Formula	Case	Functional	Remark	Isotropic ²⁹Si hyperfine coupling a [MHz]	Axial ²⁹Si hyperfine coupling b (A∥ = a + 2b) [MHz]
Si	Pt at an interstitial site, charge +1, spin 1/2, about C2h symmetry, nucleus: Si with 4 Si at 2.32 to 2.60 Å and 1 Pt at 2.41 Å, 2.6 Å from the atom with the most spin, mean of 4 alike	r2SCAN on HSE06 geometries	probably depends on the cell's size; the isotropic part lacks core polarization	-0.12	-2.63
β-Si3N4	nitrogen–silicon divacancy, charge 0, spin 1/2, on the N site with 3 Si at a mean 1.73 Å, about Cs symmetry, nucleus: Si with 4 N at 1.62 to 1.78 Å, 3.39 Å from the atom with the most spin, mean of 2 alike	DD-PBE0 on HSE06 geometries	the isotropic part lacks core polarization	3.42	-0.35